First-principles data

crystal & space group & system & functional & remark & result \\
\hline
ordered Zn₀.₂₅Cd₀.₇₅O₂ & R3̄ & - & DFT-PBEsol & - & directionally averaged hole effective mass (harmonic mean) 1.134 m0; Voigt–Reuss–Hill shear modulus 43.03 GPa; E_Hill 116.2 GPa; highest phonon frequency at q = 0 for the cell used in the calculation 888.5 cm⁻¹; formation energy referenced to the Pa3̄ phases of ZnO₂ and CdO₂ 19.82 meV per atom; Voigt-Reuss-Hill Poisson ratio ν_VRH 0.350 \\
Sn₂BO₃Cl & P321 & - & DFT-r2SCAN & - & directionally averaged hole effective mass (harmonic mean) 1.009 m0 \\
Sr3SiN3 & R-3 & - & GLLB-SC & - & directionally averaged hole effective mass (harmonic mean) 0.878 m0 \\
Zn4STeSe2 & Pm & - & HLE17 & - & directionally averaged hole effective mass (harmonic mean) 0.406 m0 \\
Zn₃CdHg₂S₆ & P1 & - & DFT (LDA) & - & directionally averaged hole effective mass (harmonic mean) 0.228 m0 \\
ordered Cs₀.₅Rb₀.₅MnBr₃ & P6̄m2 & - & DFT (LDA) & not the ground state; doubtful & directionally averaged hole effective mass (harmonic mean) 1.138 m0 \\
Hf₃PtS₈ & P2/m & - & TASK & doubtful & directionally averaged hole effective mass (harmonic mean) 0.814 m0 \\
Al₄B₂N₂As₃P & P1 & - & DFT-r2SCAN & - & directionally averaged hole effective mass (harmonic mean) 0.369 m0; formation energy referenced to the Cm phases of Al₂BNP₂ and Al₂BNAs₂ -0.443 meV per atom \\
La4H3F9 & Cm & - & DFT-r2SCAN & doubtful & directionally averaged hole effective mass (harmonic mean) 4.647 m0 \\
Sr₂CN₂F₂ & P3̄m1 & - & DFT-PBEsol & doubtful & directionally averaged hole effective mass (harmonic mean) 6.093 m0 \\
B₄PAsSb₂ & R3m & - & DFT-r2SCAN & - & directionally averaged hole effective mass (harmonic mean) 0.222 m0 \\
CsRbBr2F12 & R-3m & - & LAK & doubtful & directionally averaged hole effective mass (harmonic mean) 6.923 m0 \\
cesium hexachloroplumbate(IV) & P3̄m1 & - & DFT-PBEsol & doubtful & directionally averaged hole effective mass (harmonic mean) 2.263 m0 \\
AlPSe₃ & R3 & freestanding sheet, 1-layer-thick film & vdW-DF3-opt2 & - & directionally averaged hole effective mass (harmonic mean) 0.344 m0 \\
SrFe2O6 & P-31m & - & r2SCAN+rVV10 & - & directionally averaged hole effective mass (harmonic mean) 1.457 m0; maximum spin magnetic moment on a single atom 2.471 μB \\
Pb2SrCaTe4 & P2/m & - & DFT (LDA) & - & directionally averaged hole effective mass (harmonic mean) 0.304 m0 \\
Ca4Bi4O8ICl3 & Cm & - & DFT-PBEsol & - & directionally averaged hole effective mass (harmonic mean) 1.679 m0 \\
KCuTe & P6̄m2 & - & DFT-r2SCAN & - & directionally averaged hole effective mass (harmonic mean) 0.276 m0 \\
Pb2SeO4F2 & C2/c & - & r2SCAN+rVV10 & - & directionally averaged hole effective mass (harmonic mean) 1.216 m0 \\
Sc3Cu3SeS5 & P31m & - & DFT-r2SCAN & - & directionally averaged hole effective mass (harmonic mean) 0.607 m0; Voigt–Reuss–Hill shear modulus 38.61 GPa; E_Hill 101.1 GPa; formation energy referenced to the P3m1 phases of ScCuSe₂ and ScCuS₂ 2.784 meV per atom; Voigt-Reuss-Hill Poisson ratio ν_VRH 0.309; longitudinal sound velocity vl (polycrystalline) 5.769 km s⁻¹ \\
AgGaSeSO₈ & Cm & - & TASK & doubtful & directionally averaged hole effective mass (harmonic mean) 4.641 m0 \\
ordered Rb₀.₅Na₀.₅PbSb₀.₂₅As₀.₇₅ & Cm & - & DFT-PBEsol & doubtful: the gap is so narrow that the bands may be inverted & directionally averaged hole effective mass (harmonic mean) 0.397 m0 \\
SrAg₂Te₂ & P3̄m1 & - & r2SCAN+SOC & - & directionally averaged hole effective mass (harmonic mean) 0.224 m0 \\
TaNbVO₆ & Cm & - & AK13 & doubtful & directionally averaged hole effective mass (harmonic mean) 5.621 m0 \\